GGA-PBEsol gives platinum incorporated on the iridium sublattice (PtIr) in A15 Mo3Ir (with 25% platinum) a density of states within about 0.4 eV of the Fermi level of 1.063 states/eV per atom. AM05 predicts that antimony incorporated on the sulfur sublattice (Sb_S) (next to 3 W) in WVS4 (space group P-6m2) (1 out of 16) has a density of states within about 0.4 eV of the Fermi level of 0.519 states/eV per atom, a spin polarisation near the Fermi level of -4.61 %, a net spin moment of the cell of 0.916 μB and a largest spin moment on one atom of 0.252 μB.